crystal & symmetry & case & method & remark & result \\
\hline
α-beryllium oxide & - & under uniaxial strain of -3.6% in the [1$\bar{1}$00] direction & HSE06 & - & avg. transverse strain ε$_T$ 0.744 % \\
half-Heusler PbPdZr & F$\bar{4}$3m & - & LDA & doubtful: the cell isn't fully relaxed; without LO-TO splitting & ω$_{max}$(Γ) 195 cm-1 \\
Cr$_3$Hf$_4$ & I4/mmm & - & optPBE-vdW & - & electronic density of states near the Fermi level (within about 0.2 eV) 1.255 states/eV per atom; degree of spin polarisation around E$_F$ -6.48 %; maximum site-projected spin moment 2.129 μ_B \\
Co$_4$Cu$_3$Pd & P$\bar{6}$m2 & - & OFR2 & - & ΔH$_f$ 0.13 eV atom⁻¹ \\
AsMgRb & P4/nmm & - & r2SCAN & - & volume per atom 28.7 Å^3/atom \\
PtY$_3$ & Cmcm & at a pressure of 6 GPa & PBEsol & - & electronic density of states near the Fermi level (within about 0.2 eV) 1.074 states/eV per atom \\
AuPtSe$_2$ & P2/m & - & r2SCAN & - & volume per atom 22.4 Å^3/atom \\
HfSe$_4$V & P2$_1$/m & NM calculation & LDA & doubtful: it includes the strain energy of another functional's geometry & energy difference E − E$_{FM}$ (reference initialized as FM) 13.01 meV per V atom \\